## Y₃Ni₂CuAl₃ (space group P-62m)
r2SCAN results
cell length a: 7.026 angstrom
cell parameter along the c axis: 3.855 angstrom
volumetric mass density: 5.326 g/cc
mean NN distance: 2.695 angstrom

## AgIn (space group Amm2)
r2SCAN results
cell length a: 3.110 angstrom
b: 12.55 angstrom
cell parameter along the c axis: 6.780 angstrom
volumetric mass density: 8.382 g/cc
mean NN distance: 2.782 angstrom